Computed values

We ran HSE06 hybrid DFT on CdAl12O19 [P6_3/mmc, No. 194] and found that its calculated least direct gap is 3.80 eV. We ran r2SCAN meta-GGA on Ca2RhCu3 [R-3m] and found that its magnetic moment is 0.00 μB/atom. We ran r2SCAN+U on Fe2P3O10 [P2_1/m, No. 11] and found that its bulk modulus is 111 GPa. When Ca2Pt2Ag [Immm, No. 71] is calculated with r2SCAN meta-GGA, the density is 8.90 g/cm³, the energy above competing phases is -32 meV/atom, the cohesive energy is 4.50 eV/atom and the states at Fermi level is 0.31 per eV per atom. When CrAsSe3 [C2/m, No. 12] is calculated with Boltzmann equation in r2SCAN+rVV10 (remark: without scattering by spins), the ratio of the best direction's lattice thermal conductivity to the worst's at 300 K by the Boltzmann equation in r2SCAN is 6.32, the lattice thermal conductivity in r2SCAN with dispersion forces at 300 K in the worst direction is 0.89 W/(m K) and the mean lattice thermal conductivity at 300 K by the Boltzmann equation in r2SCAN is 3.98 W/(m K). When KLuZnTe3 [Cmcm, No. 63] is calculated with r2SCAN+rVV10, the shear modulus is 13 GPa and the Young's modulus is 33 GPa. We ran r2SCANh on Zn2SnS4 [I-42m, No. 121] and found that its formation energy is -0.76 eV/atom. We ran r2SCAN meta-GGA on Ca9Pb3O2 [P-3m1, No. 164] and found that its calculated band gap is 0.43 eV. We ran r2SCAN+rVV10 on Ba2Au3Si [Fmmm] and found that its density is 9.00 g/cm³, its energy above competing phases is 42 meV/atom, its cohesive energy is 4.15 eV/atom and its states at Fermi level is 0.47 per eV per atom. We ran r2SCAN meta-GGA on Mn7C3 [Pnma, No. 62] and found that its magnetic moment is 0.00 μB/atom. We ran r2SCAN meta-GGA on the (110) surface of HfTa2N [P4/nmm] and found that its surface energy is 2.21 J/m2. We ran HSE06 hybrid DFT on Ca2ZnO3 [Cmc2_1, No. 36] and found that its calculated band gap is 4.08 eV.